| Compound | Space group | Case | experiment | Method | Remark | Electron effective mass m* [m_e] |
|---|---|---|---|---|---|---|
| C4H6 | C2/m | - | - | HSE06+D3(BJ) | - | 0.66 |
| zinc telluride (ZnTe) | P6422 | -2.4% biaxial strain in the (11-20) plane | unstrained ZnTe (phase not stated): electron mass = 0.122 m_e (3.5 K, cyclotron resonance) | WC | - | 0.06 |
| benzonitrile (C7H5N) | Pc | - | - | r2SCAN+D3(BJ)-ATM | - | 2.20 |
| C3H9ClSi | P21/m | at 1 GPa | - | r2SCAN+D3(BJ) | - | 0.55 |
| Cd4AtI7 | Cm | - | - | LDA | doubtful | 0.36 |
| C6H6N2O2Te | P-1 | - | - | HSE06+D3(BJ) | - | 2.12 |
| C5H5Cl3Ti | P21/m | at 0.5 GPa | - | rVV10 | doubtful | 3.97 |
| ordered CuZn0.5Cd0.5GaS3 | P1 | - | - | BEEF-vdW | - | 0.14 |
| AuTlCl4 | C2/m | on the lattice of AuTlBr4 | - | rev-vdW-DF2 | doubtful | 1.39 |
| alpha-tungsten hexachloride | - | at 6 GPa | - | HLE17 | - | 1.01 |
| Pb2CdBeS4 | P3m1 | - | - | WC | - | 0.90 |
| ordered K0.25Rb0.75LiTe | I4mm | -1.5% biaxial strain in the (001) plane, other dimensions held | - | GLLB-SC | - | 0.29 |